With GLLB-SC, we obtain for GeSiC2 (P-4m2) a calculated band gap of 2.59 eV.